Simulation summary

A neutral Au-on-Pd antisite in Pd2AuSn [P4/mmm] (32-atom cell, from the pure elements) was studied in BEEF-vdW (remark: doubtful: it relaxed to a cell whose proportions differ from the given one's by over 8%), where its formation energy equals 0.82 eV.

A neutral Ca-on-Bi antisite in Ca5Si2Bi [Fmmm] (32-atom cell) was studied in r²SCAN, where its density of states within about 0.4 eV of the Fermi level equals 0.383 states/eV per atom.

Within optPBE-vdW, a neutral Ga vacancy (5-fold site) in Ca3Pt2Ga9 [C2/m] (28-atom cell, from the pure elements) (remark: doubtful: it includes the strain energy of another functional's geometry) is found to have a formation energy of 1.00 eV.

Within SevenNet-l3i5 (machine-learned potential), Y_Ba in Ba1 Cu1 Si1 [P2_13] (sublattice concentration 1/8) is found to have a substitution energy of -0.10 eV.

WTaAs3 [C2/m] was studied in PET-MAD-S 1.6 (machine-learned potential), where its volume equals 18.3 Å³/atom.

An atomically thin sheet of Te1 Zn1 [R-3m] (1-layer-thick film) was studied in PBEsol+D3(BJ), where its hole mass (harmonic mean over directions) equals 0.223 m_e.

the (110) ordered PbS0.5Se0.5 surface [I4_1/amd] (d_slab = 6.4 Å) was studied in GGA-PBEsol, where its surface energy equals 0.60 J/m2.

Within r²SCAN, Ru substituting for Al in Al [I4/mmm] (1.56% Ru) is found to have a lattice constant a of 2.815 Å, a lattice constant c of 3.989 Å, a mean distance from the doped site to its 12 nearest neighbours of 2.745 Å and a change in volume per atom of -0.670 %.